According to r2SCAN molecular dynamics, one impact of a neutral 35 eV Ar atom on bromine-terminated silicon (100) in the 2×1 reconstruction (one Br at each end of every dimer) (incident along the normal, aimed at a point 0.1 Å from the highest Si atom, on a line that passes 0.77 Å from Br 2.1 Å above the top and 0.10 Å from Si at the top, slab at 0 K, depths below the host's highest atom, negative above it) (remark: one trajectory, not a mean) has a depth of the impinging particle after 1 fs of simulation time of -5.87 Å, a depth of the impinging particle after 6 fs of simulation time of -5.22 Å, a depth of the impinging particle after 11 fs of simulation time of -4.57 Å, a depth of the impinging particle after 16.2 fs of simulation time of -3.93 Å, a depth of the impinging particle after 22.2 fs of simulation time of -3.30 Å and a depth of the impinging particle after 23.8 fs of simulation time of -3.19 Å.